Sc5Bi2Sb2Te (C2/m) was studied in r2SCAN, where its average distance between Bi and its 6 nearest neighbours equals 2.982 Å and its average distance between Sb and its 6 nearest neighbours equals 2.945 Å.
Within r2SCAN, Ba2Pd4As2BiSb (Cmcm) is found to have an average distance between Bi and its 6 nearest neighbours of 2.870 Å.
YBi2ScO6 (P1) was studied in r2SCAN, where its average distance between Bi and its 6 nearest neighbours equals 2.403 Å.
monoclinic Bi<sub>3</sub>SbS<sub>2</sub>Se<sub>4</sub> (Pm, #6) was studied in r2SCAN+D3(BJ), where its average distance between Bi and its 6 nearest neighbours equals 2.904 Å and its average distance between Sb and its 6 nearest neighbours equals 2.873 Å.
Bi3Sb5P6Se2 (Cm) was studied in PBEsol, where its average distance between Bi and its 6 nearest neighbours equals 2.920 Å and its average distance between Sb and its 6 nearest neighbours equals 2.911 Å.